Computed values

compound, symmetry, case, method, calculated widest gap in the density of states around EF [eV], calculated E_LUMO − E_HOMO [eV], experiment
GeSi4, Cm, "Al substituting for Si (site 1 of 8), 1 in 24", DFT (PBEsol), 0.352, 0.000, "Si0.8Ge0.2 (alloy, amorphous): optical gap = 1.62 eV (film, hydrogenated (a-Si1-xGex:H), glow discharge)"
GaAl₄As₃Sb₂, Cm, "neutral arsenic antisite on the aluminum site (site 2 of 4), 30-atom simulation cell", HSE06@PBE, 1.006, 1.006, -
La₄Y₂O₉, P3m1, "hafnium substitutional on lanthanum (site 3 of 4), substituted fraction x = 1/12", DFT (PBE), 2.919, 0.191, -
Na₃In₂CoO₆, C2/m, -, hybrid DFT (HSE06), 4.039, 4.039, -